According to ωB97M-V/SMD//B3LYP-D4, the first intermediate in the aqueous cleavage of the Si-Si bond of SiH2(OH)-Si(OH)3 (a cluster model of silicon) by HF2⁻ (3 further explicit waters, etchant at 1 mol/L, associative path; at this point: adduct) has a Si–Si(leaving group) Wiberg bond index of 0.85, an intrinsic atomic orbital (IAO) charge on the Si center of 0.75 e, a partial charge on the leaving silicon from intrinsic atomic orbital analysis of 1.52 e and a Wiberg bond index of the newly formed Si–F bond of 0.46.
According to ωB97M-V/SMD//B3LYP-D4, the intermediate in the aqueous oxidation of the Si-Si bond of SiH(OH)-Si on an edge of a ten-atom cage cut from silicon and capped with H, as on a (100) face (a cluster model of silicon) by HO2⁻ (3 further explicit waters, etchant at 1 mol/L, multistep oxidation; at this point: adduct) has a Si–Si(leaving group) Wiberg bond index of 0.88, an intrinsic atomic orbital (IAO) charge on the Si center of 0.79 e and a partial charge on the leaving silicon from intrinsic atomic orbital analysis of -0.03 e.
At the ωB97M-V/SMD//B3LYP-D4 level, the first intermediate in the aqueous cleavage of the Si-Si bond of SiH2-SiH2 in the ring SiH2(SiH2)3 (a cluster model of amorphous silicon) by HF (3 further explicit waters, etchant at 1 mol/L, associative path; at this point: adduct) shows a Si–Si(leaving group) Wiberg bond index of 0.77, an intrinsic atomic orbital (IAO) charge on the Si center of 0.55 e, a partial charge on the leaving silicon from intrinsic atomic orbital analysis of 0.03 e and a Wiberg bond index of the newly formed Si–F bond of 0.30.
According to ωB97M-V/SMD//B3LYP-D4, the intermediate in the aqueous oxidation of the Si-Si bond of SiH2(OH)-SiH2BH3⁻ (a cluster model of boron-doped silicon) by HO2⁻ (3 further explicit waters, etchant at 1 mol/L, multistep oxidation; at this point: adduct) (remark: continuum solvation is poor at so high a charge) has a Si–Si(leaving group) Wiberg bond index of 0.95, an intrinsic atomic orbital (IAO) charge on the Si center of 0.82 e and a partial charge on the leaving silicon from intrinsic atomic orbital analysis of 0.26 e.
At the ωB97M-V/SMD//B3LYP-D4 level, the intermediate in the aqueous oxidation of the Si-Si bond of SiH(SiH3)2-SiH3 (a cluster model of silicon) by H2O2 with F⁻ (3 further explicit waters, etchant at 1 mol/L, its parts already together, multistep oxidation; at this point: with the bond whole) shows a Si–Si(leaving group) Wiberg bond index of 0.91, an intrinsic atomic orbital (IAO) charge on the Si center of -0.04 e and a partial charge on the leaving silicon from intrinsic atomic orbital analysis of 0.55 e.
At the ωB97M-V/SMD//B3LYP-D4 level, the intermediate in the aqueous cleavage of the Si-Si bond of SiH2(OH)-SiH2F (a cluster model of silicon) by water (3 further explicit waters, in pure water, associative path; at this point: adduct) shows a Si–Si(leaving group) Wiberg bond index of 0.94, an intrinsic atomic orbital (IAO) charge on the Si center of 0.97 e and a partial charge on the leaving silicon from intrinsic atomic orbital analysis of 0.72 e.
According to ωB97M-V/SMD//B3LYP-D4, the second transition state in the aqueous cleavage of the Si-Si bond of Si(SiH3)(SnH3)(OH)-SiH3 (a cluster model of SiGeSn) by water (3 further explicit waters, in pure water, direct path with no adduct; at this point: 2 H transfers) has a Si–Si(leaving group) Wiberg bond index of 0.07, an intrinsic atomic orbital (IAO) charge on the Si center of 0.93 e and a partial charge on the leaving silicon from intrinsic atomic orbital analysis of -0.31 e.
At the ωB97M-V/SMD//B3LYP-D4 level, the second intermediate in the aqueous cleavage of the Si-Si bond of SiH(SiH3)2-SiH3 (a cluster model of silicon) by NH2O⁻ (3 further explicit waters, etchant at 1 mol/L, associative path; at this point: with the bond broken and a new group on the center) shows a Si–Si(leaving group) Wiberg bond index of 0.04, an intrinsic atomic orbital (IAO) charge on the Si center of 0.62 e, a partial charge on the leaving silicon from intrinsic atomic orbital analysis of -0.26 e and a Wiberg bond index of the newly formed Si–O bond of 0.66.
At the ωB97M-V/SMD//B3LYP-D4 level, the second intermediate in the aqueous cleavage of the Si-Si bond of Si(NH2)3-SiH3 (a cluster model of silicon-rich nitride) by HF (3 further explicit waters, etchant at 1 mol/L, associative path; at this point: adduct) shows a Si–Si(leaving group) Wiberg bond index of 0.88, an intrinsic atomic orbital (IAO) charge on the Si center of 1.40 e, a partial charge on the leaving silicon from intrinsic atomic orbital analysis of 0.26 e and a Wiberg bond index of the newly formed Si–O bond of 0.49.
According to ωB97M-V/SMD//B3LYP-D4, the first transition state in the aqueous cleavage of the Si-Si bond of SiH3-SiH3 (a cluster model of silicon) by F⁻ (3 further explicit waters, etchant at 1 mol/L, associative path; at this point: Si-F forms) has a Si–Si(leaving group) Wiberg bond index of 0.99, an intrinsic atomic orbital (IAO) charge on the Si center of 0.50 e, a partial charge on the leaving silicon from intrinsic atomic orbital analysis of 0.36 e and a Si-F WBO (bond being formed) of 0.19.
At the ωB97M-V/SMD//B3LYP-D4 level, the first intermediate in the aqueous cleavage of the Si-Si bond of SiF-Si at a corner of a ten-atom cage cut from silicon and capped with H, as on a (111) face (a cluster model of silicon) by OH⁻ (3 further explicit waters, etchant at 1 mol/L, associative path; at this point: adduct) shows a Si–Si(leaving group) Wiberg bond index of 0.91, an intrinsic atomic orbital (IAO) charge on the Si center of 0.80 e, a partial charge on the leaving silicon from intrinsic atomic orbital analysis of 0.15 e and a Wiberg bond index of the newly formed Si–O bond of 0.66.
According to ωB97M-V/SMD//B3LYP-D4, the intermediate in the aqueous oxidation of the Si-Si bond of Si(OH)-Si under the dimer of a nine-atom cage cut from Si(100) and capped with H (a cluster model of silicon) by HO2⁻ (3 further explicit waters, etchant at 1 mol/L, multistep oxidation; at this point: adduct) has a Si–Si(leaving group) Wiberg bond index of 0.85, an intrinsic atomic orbital (IAO) charge on the Si center of 0.81 e and a partial charge on the leaving silicon from intrinsic atomic orbital analysis of 0.14 e.
According to ωB97M-V/SMD//B3LYP-D4, the second transition state in the aqueous cleavage of the Si-Si bond of Si(OH)3-SiH3 (a cluster model of silicon) by HF with HCl (3 further explicit waters, etchant at 1 mol/L, its parts already together, associative path; at this point: Si-Si breaks and 2 H transfers) has a Si–Si(leaving group) Wiberg bond index of 0.14, an intrinsic atomic orbital (IAO) charge on the Si center of 1.97 e and a partial charge on the leaving silicon from intrinsic atomic orbital analysis of -0.29 e.
According to ωB97M-V/SMD//B3LYP-D4, the first transition state in the aqueous cleavage of the Si-Si bond of Si(SiH3)(OH)2-SiH3 (a cluster model of silicon) by water (helped by NH3) (3 further explicit waters, etchant at 1 mol/L, associative path; at this point: Si-O forms and H transfer) has a Si–Si(leaving group) Wiberg bond index of 0.92, an intrinsic atomic orbital (IAO) charge on the Si center of 1.06 e, a partial charge on the leaving silicon from intrinsic atomic orbital analysis of 0.32 e and a Si-O WBO (bond being formed) of 0.31.